Simulation summary

* MnTeSe<sub>4</sub> [C2/m, #12]: r²SCAN+rVV10 logarithmic derivative of the magnetic moment with respect to volume 0.14, bulk modulus 29.3 GPa